Calculated properties

With derived from r2SCAN and from diffusion Monte Carlo on cohesion (with LDA's fixed nodes), we obtain for Be23Si5N22 (Pmm2) an E_coh/V (DMC) of 0.742 eV/Å³.